Relaxed structures from a DFT study of interstitial F near the interface of amorphous HfO2 on amorphous InGaZn4O7

They can include metastable forms and reference structures, such as a clean host or a free molecule. Learned potentials proposed many of the starting structures, and made any amorphous part.

A periodic cell (FGa11Hf40In11O157Zn44, net moment 1 μB), relaxed in r2SCAN:
264
Lattice="11 0 0 0 11 0 0 0 26.5684" pbc="T T T"
O 4.404 8.659 0.038
O 3.036 6.504 0.522
O 0.06 7.164 0.611
In 1.513 2.612 0.791
O 6.795 8.976 0.878
O 9.742 9.522 0.951
Zn 0.123 10.88 1.035
Zn 7.366 7.124 1.167
O 1.883 10.032 1.238
Zn 2.841 8.391 1.267
Zn 5.923 1.796 1.413
O 1.372 4.564 1.424
O 6.202 5.553 1.35
O 5.188 10.987 1.498
In 7.987 10.529 1.581
Zn 4.405 6.032 1.874
O 10.872 1.647 2.003
Zn 3.32 0.087 2.067
Zn 10.204 7.941 2.226
O 7.802 1.463 2.314
O 2.633 1.892 2.424
O 5.388 3.254 2.544
Zn 5.543 9.177 2.452
O 8.894 4.146 2.694
Zn 6.92 4.352 2.728
Ga 9.304 2.383 2.773
O 8.445 7.289 2.816
O 4.221 7.852 2.752
Zn 1.473 5.21 3.2
O 3.463 5.473 3.579
O 7.04 9.965 3.564
Zn 0.997 1.866 3.684
In 3.73 3.246 3.714
O 0.114 6.511 3.679
O 10.296 9.18 3.942
O 3.964 10.595 3.939
In 9.027 5.729 4.142
Zn 5.763 0.245 4.352
O 1.715 3.557 4.41
O 9.961 1.883 4.506
Ga 3.696 7.144 4.459
Zn 8.21 8.72 4.475
O 7.069 4.889 4.636
O 2.212 8.359 4.578
Zn 10.152 10.952 4.72
Ga 0.428 7.947 4.8
O 5.002 2.078 5.015
O 1.283 0.327 5.069
Ga 2.749 10.058 5.147
Zn 6.342 3.37 5.492
O 5.057 7.426 5.647
O 8.249 7.214 5.686
Zn 1.004 4.677 5.917
O 10.008 4.957 5.872
Zn 9.538 3.062 6.098
Zn 6.501 6.16 6.1
O 8.881 10.4 6.088
O 6.001 10.862 6.348
O 2.275 6.05 6.376
Ga 1.175 1.357 6.633
O 0.061 7.937 6.589
O 7.749 2.425 6.725
Zn 5.35 9.002 6.744
Zn 4.655 1.302 6.752
Ga 7.672 0.509 6.923
O 0.431 2.989 6.92
O 5.333 4.526 6.881
O 3.338 9.575 6.856
In 9.441 6.573 7.336
O 2.838 1.171 7.409
Zn 10.169 9.569 7.362
Zn 3.671 5.274 7.476
Zn 1.907 7.57 7.624
O 0.104 0.287 7.694
O 7.61 5.53 7.981
O 6.329 8.345 8.341
In 6.566 3.659 8.422
Ga 2.664 10.457 8.447
O 5.23 2.017 8.486
O 7.694 0.267 8.736
Zn 0.636 3.89 8.712
O 10.679 5.576 8.735
O 9.39 8.394 8.752
O 1.471 9.072 8.825
O 2.594 4.135 8.904
O 3.492 6.889 8.866
Zn 3.308 2.348 9.203
Ga 0.231 0.924 9.431
Zn 4.621 8.357 9.453
Zn 5.738 0.548 9.617
In 6.721 6.459 9.618
O 4.193 10.253 9.585
O 2.031 0.756 9.826
O 10.675 2.596 9.81
In 7.698 9.343 9.797
O 5.345 4.881 10.033
In 10.951 8.944 10.307
Zn 8.267 1.349 10.418
O 7.368 3.114 10.402
O 10.095 10.875 10.373
In 3.29 5.496 10.456
Ga 10.273 5.914 10.473
O 8.422 6.117 10.884
O 6.042 7.997 10.862
O 4.072 2.086 11.028
O 0.54 7.107 11.06
O 6.897 10.983 11.086
Zn 5.573 3.339 11.362
O 8.931 8.861 11.498
In 3.315 10.974 11.519
Zn 8.408 4.263 11.639
O 10.411 4.546 11.725
Zn 10.77 2.621 11.772
O 1.571 9.782 11.915
O 2.28 4.579 12.08
O 3.704 6.876 12.105
Zn 2.057 7.944 12.173
Zn 9.409 10.62 12.241
O 9.08 1.593 12.284
Zn 2.741 2.653 12.399
Zn 8.287 7.385 12.554
Ga 5.155 7.939 12.586
O 4.696 9.731 12.581
Zn 6.368 10.767 12.934
O 1.011 1.819 12.982
Zn 0.564 5.429 13.072
O 5.138 4.003 13.157
O 3.702 0.938 13.444
O 6.534 7.008 13.422
O 8.177 4.092 13.563
Zn 3.484 5.121 13.605
Zn 1.031 10.866 13.694
O 6.536 1.604 13.767
O 1.372 7.105 13.771
Ga 8.268 2.261 13.857
O 9.535 6.654 13.881
O 10.199 9.966 13.874
Zn 6.476 5.067 13.986
Zn 10.73 8.114 14.324
O 7.149 9.572 14.271
O 2.953 3.203 14.4
O 10.937 4.262 14.643
Zn 4.062 10.256 14.595
Hf 4.804 2.227 14.666
O 4.501 8.198 14.717
O 2.168 9.72 14.874
Hf 1.143 2.69 15.005
O 9.308 1.507 15.172
Hf 9.281 5.248 15.347
O 3.109 5.753 15.427
Hf 2.554 7.707 15.416
Hf 8.72 10.316 15.361
Hf 6.483 7.82 15.537
O 0.971 0.855 15.618
O 7.262 5.876 15.615
O 4.753 0.678 16
O 5.122 3.758 16.021
O 0.616 7.939 16.149
O 8.442 8.336 16.116
O 8.213 3.745 16.238
O 7.522 0.452 16.535
O 10.219 9.994 16.624
O 1.863 3.295 16.831
Hf 1.286 10.254 16.869
O 5.375 6.549 17.022
O 5.854 9.089 17.006
Hf 3.411 4.624 17.102
O 9.825 6.015 17.13
Hf 8.742 2.035 17.218
O 2.861 8.747 17.184
Hf 6.61 4.689 17.378
Hf 10.05 8.032 17.459
Hf 5.824 0.056 17.655
O 10.272 3.482 18.043
O 1.931 0.654 18.103
Hf 4.444 7.918 18.194
O 10.133 1.001 18.328
O 7.244 2.818 18.317
O 2.989 6.193 18.314
Hf 0.908 2.269 18.533
O 4.894 4.232 18.496
O 0.302 9.36 18.649
O 7.697 5.787 18.736
O 4.631 9.905 18.908
O 7.474 0.227 19.009
O 8.733 8.588 18.959
O 5.08 1.459 19.195
Hf 9.588 5.072 19.176
O 2.32 3.764 19.273
O 0.343 6.804 19.349
Hf 9.331 10.543 19.6
O 5.597 7.532 19.824
Hf 4.187 3.156 20.068
Hf 1.884 5.661 20.091
Hf 7.202 1.931 20.296
Hf 7.627 7.54 20.321
O 8.651 3.597 20.361
Hf 1.057 8.723 20.37
O 0.616 1.939 20.52
O 2.772 7.539 20.604
Hf 4.359 10.906 20.565
O 10.966 4.611 20.736
O 2.395 10.245 20.658
O 8.967 1.084 20.873
O 9.087 6.359 20.88
O 5.858 3.257 21.117
O 10.86 10.301 21.059
O 3.333 1.611 21.184
O 3.66 5.015 21.27
F 6.431 5.65 21.268
O 8.327 9.458 21.324
O 6.175 0.467 21.424
Hf 10.016 2.712 21.559
Hf 4.756 7.257 21.706
O 4.814 9.355 21.806
Hf 1.581 0.695 21.873
O 10.954 7.948 22.079
O 6.746 7.851 22.226
O 1.433 5.907 22.316
Hf 10.257 5.862 22.423
O 7.828 2.584 22.682
Hf 6.663 9.958 22.656
Hf 6.567 4.161 22.827
O 1.672 3.153 22.86
Hf 9.951 9.91 22.921
O 10.814 1.127 22.967
Hf 2.917 4.553 23.147
O 1.443 9.76 23.097
O 10.277 3.93 23.204
O 3.541 7.626 23.292
O 8.282 5.562 23.372
O 4.652 3.445 23.546
O 5.49 6.011 23.453
Hf 1.536 7.711 23.459
O 8.293 10.922 23.541
O 2.391 0.95 23.807
O 8.87 8.34 23.89
O 5.735 0.592 24.236
Hf 7.233 7.114 24.236
Hf 0.509 2.479 24.482
O 10.994 6.737 24.536
O 6.058 8.864 24.506
Hf 7.733 1.547 24.613
O 2.538 5.774 24.734
Hf 4.092 1.878 24.799
O 7.188 3.669 24.917
Zn 9.14 4.168 24.906
O 10.74 9.791 24.892
O 9.522 2.132 25.118
Hf 1.835 10.445 25.102
Hf 4.001 7.258 25.297
O 2.113 8.403 25.313
O 2.432 3.014 25.465
O 5.724 6.171 25.569
O 0.031 4.15 25.717
Hf 9.929 8.143 25.727
O 3.687 0.073 25.789
O 8.301 6.983 26.012
Hf 5.588 10.231 26.025
O 0.837 0.993 26.06
O 7.308 0.425 26.311
Zn 5.972 4.332 26.317
Hf 1.165 5.724 26.329
O 5.131 2.586 26.353

A periodic cell (FGa11Hf40In11O157Zn44, net moment 1 μB), relaxed in r2SCAN:
264
Lattice="11 0 0 0 11 0 0 0 26.5684" pbc="T T T"
O 4.402 8.613 0.123
O 2.997 6.519 0.588
O 0.117 7.235 0.692
In 1.568 2.55 0.835
O 6.775 9.005 0.942
O 9.731 9.565 0.988
Zn 0.179 10.859 1.034
Zn 7.374 7.167 1.226
O 6.17 5.617 1.28
Zn 5.92 1.827 1.412
O 1.372 4.514 1.429
Zn 2.862 8.383 1.408
O 1.858 9.978 1.492
O 5.178 0.007 1.598
In 7.977 10.553 1.63
Zn 4.413 6.058 1.943
O 10.903 1.639 2.016
Zn 3.317 0.056 2.178
Zn 10.223 7.989 2.27
O 7.815 1.478 2.368
O 2.672 1.88 2.476
O 5.428 3.288 2.556
Zn 5.548 9.155 2.554
O 8.925 4.162 2.673
Zn 6.95 4.413 2.667
Ga 9.334 2.395 2.771
O 8.469 7.296 2.846
O 4.234 7.827 2.87
Zn 1.487 5.184 3.189
O 3.474 5.44 3.591
O 7.068 9.962 3.613
Zn 1.016 1.863 3.709
In 3.772 3.248 3.729
O 0.144 6.491 3.711
O 10.305 9.174 3.979
O 4.011 10.591 4.029
In 9.073 5.722 4.151
Zn 5.812 0.269 4.368
O 1.748 3.546 4.427
O 9.994 1.891 4.511
Zn 8.245 8.726 4.523
O 7.108 4.911 4.603
Ga 3.643 7.058 4.595
O 2.216 8.361 4.59
Zn 10.184 10.959 4.735
Ga 0.444 7.94 4.817
O 5.06 2.082 5.016
O 1.304 0.316 5.09
Ga 2.761 10.037 5.181
Zn 6.41 3.377 5.449
O 8.305 7.207 5.712
O 5.077 7.395 5.701
Zn 1.067 4.697 5.902
O 10.067 4.96 5.892
Zn 9.596 3.063 6.107
Zn 6.558 6.161 6.097
O 8.921 10.395 6.107
O 2.406 6.096 6.245
O 6.035 10.854 6.377
Ga 1.218 1.352 6.647
O 0.127 7.928 6.618
Zn 4.703 1.312 6.748
O 7.799 2.423 6.718
Zn 5.399 8.993 6.739
Ga 7.712 0.506 6.942
O 0.491 2.994 6.916
O 5.402 4.515 6.854
O 3.322 9.495 6.892
O 2.888 1.136 7.407
Zn 3.75 5.295 7.423
In 9.499 6.569 7.362
Zn 10.214 9.563 7.381
Zn 2.022 7.656 7.558
O 0.144 0.284 7.707
O 7.672 5.52 7.988
O 6.39 8.339 8.337
In 6.64 3.649 8.391
O 5.284 2.022 8.473
Ga 2.695 10.451 8.469
Zn 0.67 3.881 8.706
O 7.754 0.27 8.752
O 2.642 4.13 8.826
O 10.744 5.579 8.76
O 3.536 6.891 8.8
O 9.435 8.39 8.769
O 1.508 9.072 8.865
Zn 3.35 2.345 9.186
Ga 0.27 0.909 9.447
Zn 4.673 8.347 9.426
Zn 5.769 0.566 9.629
In 6.776 6.459 9.618
O 4.237 10.239 9.584
O 2.07 0.748 9.837
O 10.708 2.588 9.793
In 7.74 9.347 9.809
O 5.386 4.885 10.001
In 10.991 8.924 10.328
O 7.425 3.098 10.381
In 3.317 5.489 10.368
O 10.163 10.867 10.424
Zn 8.31 1.319 10.459
Ga 10.334 5.91 10.501
O 8.475 6.118 10.881
O 6.067 8.004 10.85
O 4.123 2.055 10.987
O 0.585 7.105 11.114
O 6.916 10.971 11.086
Zn 5.615 3.305 11.281
O 8.981 8.874 11.51
In 3.373 10.94 11.503
Zn 8.444 4.26 11.621
Zn 10.783 2.608 11.748
O 10.455 4.534 11.736
O 2.342 4.514 12.001
O 3.746 6.869 12.038
O 1.645 9.742 11.98
O 9.13 1.546 12.318
Zn 2.069 7.891 12.299
Zn 9.521 10.588 12.322
Zn 2.759 2.622 12.411
Zn 8.346 7.396 12.553
Ga 5.189 7.938 12.582
O 4.762 9.739 12.643
O 1.025 1.824 12.948
Zn 6.491 10.717 12.954
O 5.144 3.916 13.081
Zn 0.628 5.334 13.12
Zn 3.603 5.205 13.342
O 3.629 0.948 13.37
O 6.581 6.99 13.365
O 8.179 4.068 13.525
Zn 1.187 10.659 13.75
O 6.631 1.543 13.79
Ga 8.346 2.249 13.891
Zn 6.466 5.026 13.923
O 9.555 6.667 13.892
O 1.468 6.956 13.871
O 10.274 9.884 13.961
O 7.323 9.536 14.258
Zn 10.846 8.019 14.392
Hf 4.817 2.16 14.537
O 10.927 4.235 14.645
Zn 4.105 10.135 14.64
O 2.88 3.118 14.658
O 4.597 8.132 14.745
Hf 0.936 2.469 14.96
O 2.292 9.465 14.966
O 9.559 1.669 15.195
O 3.458 5.648 15.155
Hf 9.27 5.238 15.315
O 1.088 0.604 15.523
O 7.23 5.87 15.529
Hf 6.572 7.841 15.459
Hf 8.858 10.204 15.488
Hf 2.645 7.435 15.657
O 4.761 0.661 15.904
O 5.192 3.616 15.898
O 8.132 3.764 16.182
O 0.675 7.87 16.207
O 8.529 8.316 16.202
O 7.67 0.498 16.514
Hf 3.245 4.268 16.605
O 1.586 3.079 16.809
O 10.336 9.939 16.81
O 6.06 9.341 16.897
Hf 1.412 10.109 16.915
O 5.515 6.724 17.011
O 9.719 5.992 17.092
Hf 8.747 2.146 17.188
Hf 6.481 4.734 17.264
O 3.055 8.664 17.267
O 2.363 5.926 17.451
Hf 5.892 0.343 17.61
Hf 10.175 7.922 17.586
O 1.823 0.62 18.134
O 10.158 3.475 18.092
Hf 4.849 8.274 18.087
O 7.07 2.673 18.184
O 4.586 4.301 18.245
O 10.022 0.999 18.381
Hf 0.789 2.234 18.584
O 7.575 5.581 18.66
O 0.673 9.048 18.677
O 4.647 10.196 18.815
O 7.315 0.207 19.107
O 8.915 8.657 19.118
O 5.027 1.641 19.223
O 2.094 3.804 19.246
Hf 9.439 5.057 19.204
O 0.114 6.52 19.175
Hf 1.947 5.798 19.44
F 3.793 6.846 19.36
Hf 9.167 10.684 19.655
O 5.862 7.925 19.829
Hf 4.072 3.361 19.998
Hf 7.028 2.041 20.29
O 8.458 3.555 20.332
Hf 4.272 0.108 20.529
Hf 7.696 7.831 20.548
O 0.42 2.004 20.584
Hf 0.988 8.978 20.587
O 2.323 10.466 20.69
O 10.645 4.568 20.906
O 8.878 6.333 20.907
O 8.755 1.141 20.955
O 3.226 1.826 21.084
O 5.759 3.492 21.092
O 3.378 5.033 21.147
O 2.361 7.606 21.089
O 10.667 10.42 21.091
Hf 4.492 7.43 21.441
O 5.998 0.626 21.518
O 8.162 9.576 21.483
Hf 9.807 2.767 21.641
O 5.812 5.864 21.849
O 4.668 9.466 21.782
Hf 1.518 0.923 21.922
O 10.789 7.948 22.125
Hf 10.139 5.85 22.422
O 6.599 7.853 22.383
O 1.189 5.792 22.569
O 7.702 2.648 22.742
Hf 6.463 10.11 22.781
O 1.573 3.042 22.928
Hf 6.482 4.194 22.977
O 1.31 9.758 22.974
Hf 9.909 9.977 23.024
O 10.764 1.131 23.102
Hf 2.734 4.589 23.057
O 10.11 3.925 23.335
O 3.674 7.211 23.27
Hf 1.569 7.655 23.334
O 8.117 5.624 23.438
O 4.567 3.6 23.617
O 8.206 10.972 23.627
O 2.621 0.831 23.68
O 8.867 8.428 24.002
O 5.666 0.629 24.277
Hf 7.238 7.253 24.345
Hf 0.338 2.553 24.598
O 6.019 8.975 24.585
Hf 7.657 1.572 24.723
O 0.073 6.877 24.665
Hf 4.034 1.95 24.838
O 2.519 5.689 24.829
O 10.787 9.829 24.947
O 7.147 3.674 25.013
Zn 9.034 4.252 25.035
O 5.648 6.087 25.03
Hf 1.848 10.473 24.958
O 2.313 8.502 25.087
O 9.43 2.131 25.28
Hf 3.954 7.186 25.374
O 2.32 2.972 25.472
O 10.898 4.232 25.785
Hf 9.966 8.188 25.8
O 3.614 0.142 25.893
O 0.845 0.97 26.047
O 8.32 7.004 26.08
Hf 5.482 10.255 26.145
Zn 5.868 4.455 26.277
O 7.195 0.489 26.404
O 5.067 2.661 26.384
Hf 1.126 5.732 26.369

A periodic cell (FGa11Hf40In11O157Zn44, charge +1), relaxed in r2SCAN:
264
Lattice="11 0 0 0 11 0 0 0 26.5684" pbc="T T T"
O 4.406 8.578 0.055
O 3.037 6.438 0.534
O 0.104 7.152 0.6
In 1.57 2.528 0.801
O 6.78 8.938 0.927
O 9.766 9.5 0.932
Zn 0.177 10.828 1.065
Zn 7.405 7.11 1.213
O 1.894 9.956 1.348
O 1.355 4.482 1.416
O 6.235 5.549 1.374
Zn 2.883 8.336 1.358
Zn 5.942 1.713 1.453
O 5.178 10.926 1.539
In 8.005 10.474 1.609
Zn 4.442 6.027 1.924
O 10.911 1.604 2.001
Zn 3.324 0.021 2.144
Zn 10.249 7.92 2.23
O 7.842 1.415 2.325
O 2.678 1.85 2.437
O 5.426 3.234 2.497
Zn 5.552 9.114 2.543
O 8.931 4.115 2.689
Ga 9.341 2.351 2.773
Zn 6.959 4.328 2.751
O 8.498 7.269 2.822
O 4.216 7.797 2.827
Zn 1.5 5.161 3.181
O 3.489 5.407 3.568
O 7.066 9.932 3.587
Zn 1.027 1.843 3.692
In 3.781 3.215 3.708
O 0.161 6.494 3.656
O 10.316 9.17 3.933
O 4.009 10.578 3.994
In 9.076 5.708 4.141
Zn 5.812 0.232 4.37
O 1.757 3.525 4.403
O 10.004 1.87 4.508
Zn 8.261 8.727 4.522
O 7.122 4.873 4.641
Ga 3.634 7.027 4.588
O 2.223 8.354 4.56
Zn 10.196 10.939 4.736
Ga 0.449 7.937 4.784
O 5.068 2.07 4.998
O 1.31 0.303 5.07
Ga 2.769 10.026 5.165
Zn 6.409 3.353 5.506
O 8.301 7.194 5.685
O 5.088 7.393 5.657
Zn 1.084 4.69 5.888
O 10.083 4.958 5.864
Zn 9.6 3.063 6.101
Zn 6.546 6.149 6.1
O 8.912 10.362 6.084
O 2.425 6.096 6.218
O 6.031 10.848 6.361
Ga 1.214 1.358 6.621
O 0.128 7.921 6.584
Zn 4.702 1.31 6.743
O 7.807 2.409 6.719
Zn 5.385 8.981 6.722
Ga 7.717 0.493 6.92
O 0.506 3.008 6.903
O 5.369 4.505 6.868
O 3.324 9.487 6.876
In 9.486 6.572 7.335
O 2.882 1.129 7.375
Zn 10.24 9.561 7.369
Zn 3.724 5.295 7.465
Zn 2.018 7.67 7.541
O 0.097 0.326 7.67
O 7.642 5.526 7.967
O 6.361 8.343 8.327
In 6.595 3.662 8.421
O 5.252 2.022 8.481
Ga 2.686 10.469 8.451
O 7.718 0.27 8.732
Zn 0.663 3.891 8.703
O 10.708 5.572 8.727
O 9.42 8.394 8.741
O 3.5 6.909 8.82
O 1.458 9.116 8.807
O 2.627 4.157 8.86
Zn 3.336 2.367 9.186
Ga 0.245 0.936 9.415
Zn 4.648 8.367 9.429
Zn 5.76 0.551 9.61
In 6.746 6.469 9.596
O 4.21 10.26 9.58
O 2.051 0.792 9.803
O 10.681 2.609 9.786
In 7.724 9.35 9.781
O 5.354 4.903 10.016
In 10.964 8.958 10.306
Zn 8.281 1.36 10.408
O 7.375 3.125 10.399
In 3.297 5.522 10.429
O 10.113 10.894 10.369
Ga 10.293 5.925 10.457
O 6.057 8.008 10.839
O 8.44 6.133 10.866
O 4.084 2.107 11.018
O 0.555 7.118 11.051
O 6.916 10.991 11.079
Zn 5.579 3.363 11.355
O 8.95 8.876 11.484
In 3.328 10.995 11.507
Zn 8.419 4.28 11.624
Zn 10.763 2.632 11.745
O 10.418 4.558 11.711
O 1.584 9.799 11.895
O 2.286 4.603 12.05
O 3.712 6.898 12.075
Zn 2.068 7.96 12.156
Zn 9.408 10.638 12.231
O 9.08 1.609 12.279
Zn 2.738 2.676 12.363
Zn 8.3 7.4 12.529
Ga 5.165 7.959 12.55
O 4.709 9.749 12.568
O 1.014 1.82 12.937
Zn 6.375 10.791 12.926
Zn 0.567 5.447 13.051
O 5.137 4.023 13.154
O 3.7 0.947 13.436
O 6.544 7.041 13.398
O 8.174 4.115 13.547
Zn 3.474 5.127 13.596
Zn 1.037 10.868 13.659
O 6.529 1.625 13.764
Ga 8.26 2.282 13.846
O 1.374 7.121 13.753
Zn 6.478 5.102 13.949
O 9.531 6.676 13.873
O 10.199 9.982 13.866
Zn 10.732 8.13 14.312
O 7.16 9.598 14.268
O 2.935 3.217 14.36
O 10.92 4.275 14.614
Zn 4.064 10.267 14.574
Hf 4.788 2.249 14.652
O 4.503 8.21 14.703
Hf 1.118 2.689 14.944
O 2.167 9.728 14.85
O 9.303 1.537 15.168
Hf 9.268 5.262 15.321
O 3.089 5.759 15.424
Hf 2.56 7.715 15.387
Hf 8.733 10.34 15.359
Hf 6.5 7.853 15.501
O 0.962 0.86 15.584
O 7.251 5.902 15.588
O 4.743 0.698 15.992
O 5.072 3.764 16.036
O 0.622 7.947 16.14
O 8.444 8.362 16.122
O 8.177 3.768 16.216
O 7.52 0.475 16.535
O 10.231 10.006 16.619
O 1.811 3.3 16.77
Hf 1.295 10.268 16.833
O 5.378 6.582 16.993
O 5.852 9.125 16.979
Hf 3.361 4.625 17.101
O 9.791 6.029 17.113
Hf 8.712 2.079 17.208
O 2.88 8.771 17.153
Hf 6.58 4.73 17.354
Hf 10.071 8.039 17.453
Hf 5.818 0.088 17.633
O 1.929 0.676 18.069
O 10.224 3.509 18.062
Hf 4.464 7.958 18.132
O 10.12 1.024 18.295
O 7.234 2.87 18.329
O 2.959 6.225 18.311
Hf 0.894 2.287 18.471
O 4.87 4.295 18.494
O 0.338 9.369 18.626
O 7.657 5.803 18.737
O 4.656 9.92 18.919
O 7.467 0.283 19.011
O 8.756 8.659 18.962
O 5.07 1.499 19.177
O 2.288 3.793 19.153
Hf 9.538 5.111 19.159
O 0.249 6.807 19.313
Hf 9.319 10.622 19.572
O 5.635 7.56 19.79
Hf 1.823 5.651 20.037
Hf 4.168 3.226 20.057
Hf 7.185 1.994 20.302
Hf 7.639 7.69 20.335
O 8.627 3.628 20.417
Hf 1.03 8.775 20.362
Hf 4.336 0.005 20.521
O 0.611 1.96 20.477
O 2.726 7.553 20.604
O 2.379 10.293 20.609
O 10.923 4.642 20.726
O 8.954 1.131 20.886
O 8.965 6.38 20.914
O 10.837 10.33 21.039
O 5.853 3.343 21.112
O 3.301 1.674 21.154
O 3.427 4.849 21.234
O 8.293 9.499 21.34
O 6.151 0.497 21.408
Hf 10.047 2.742 21.536
Hf 4.627 7.51 21.587
Hf 1.57 0.726 21.848
F 5.766 5.714 21.787
O 4.707 9.482 21.872
O 10.921 7.953 22.054
O 6.659 7.9 22.25
O 1.353 5.885 22.319
Hf 10.185 5.874 22.426
Hf 6.616 10.027 22.693
O 7.699 2.544 22.751
O 1.525 3.07 22.843
Hf 9.945 9.931 22.898
O 10.794 1.082 22.974
Hf 6.509 4.11 22.958
O 1.481 9.716 23.027
Hf 2.775 4.484 23.123
O 10.174 3.947 23.2
O 3.547 7.4 23.263
O 8.159 5.561 23.383
Hf 1.516 7.669 23.423
O 4.573 3.462 23.567
O 8.277 10.899 23.577
O 2.45 0.903 23.753
O 8.913 8.331 23.869
O 5.505 5.972 24.134
O 5.722 0.563 24.23
Hf 7.307 7.21 24.281
Hf 0.437 2.429 24.524
O 10.987 6.735 24.519
O 6.07 8.873 24.543
Hf 7.695 1.508 24.667
Hf 4.079 1.842 24.805
O 2.486 5.7 24.751
O 10.786 9.767 24.847
Zn 9.099 4.143 24.928
O 7.165 3.629 25.017
Hf 1.858 10.415 25.022
O 9.493 2.089 25.147
O 2.179 8.384 25.245
Hf 3.947 7.177 25.327
O 2.388 2.967 25.44
O 5.773 6.062 25.593
O 10.975 4.132 25.697
Hf 9.986 8.15 25.744
O 3.67 0.034 25.801
O 0.853 0.93 26.043
O 8.336 7.035 26.039
Hf 5.556 10.182 26.091
O 7.277 0.383 26.349
Hf 1.148 5.652 26.348
O 5.11 2.5 26.375
Zn 5.997 4.206 26.503
